With PBEsol on r2SCAN+rVV10 geometries, we obtain for a free-standing (110) film of 4 cation layers cut from tetragonal (P42/nmc) Hf0.5Zr0.5O2 (indexed on a 3.6 × 3.6 × 5.2 Å cell, Hf and Zr in alternate planes, with 2 × (O replaced by 2 F) on each face per 26 Å² cell) (remark: not checked against measurements; the film left that phase as it relaxed, and what it became depends on the search; the bare film was held to its symmetry) a surface reaction energy for HF on the bare film, per O swapped for 2 F with H2O eliminated (negative if downhill) of -2.890 eV. With r2SCAN on r2SCAN+rVV10 geometries, we obtain for a free-standing (001) slab of polar orthorhombic (Pca21) ZrO2 with 6 cation layers (polar axis [001], positive face: F⁻ added, negative face: O → F, 1 each per 27 Å²) (remark: not checked against measurements; rough, as the bare film leaves this phase) a reaction energy per pair of surface charges added to the bare film, consuming HF and releasing H2O (negative = favorable) of -1.995 eV. With r2SCAN on r2SCAN+rVV10 geometries, we obtain for a free-standing (101) film of 8 cation layers cut from polar orthorhombic (Pca21) HfO2 (polar axis c, in-plane lattice relaxed, with areas as cut, with 1 × (OH⁻ added on the positive face and H⁺ added on the negative face) per 36 Å² cell) (remark: not checked against measurements; rough, as the bare film leaves this phase) an energy of reaction of the pristine film with H2O, per charge pair formed on its faces (negative if exothermic) of 0.049 eV.